| Compound | Symmetry | System | Functional | Result |
|---|---|---|---|---|
| wurtzite AlN | #186 | Hg-for-Al substitution (Hg(Al)), charge 0, spin 1/2, about C3v symmetry | DD-PBE0 on HSE06 geometries | total spin-up minus spin-down population of the Al atoms 0.00 electrons; total spin-up minus spin-down population of the Hg atoms 0.10 electrons; total spin-up minus spin-down population of the N atoms 0.90 electrons |
| sapphire (Al2O3) | - | Hf–F complex (Hf(Al)–F(O)), charge -1, spin 1/2, about C1 symmetry | r2SCAN on HSE06 geometries | total spin-up minus spin-down population of the Al atoms 0.21 electrons; total spin-up minus spin-down population of the F atoms 0.07 electrons; total spin-up minus spin-down population of the Hf atoms 0.50 electrons; total spin-up minus spin-down population of the O atoms 0.23 electrons |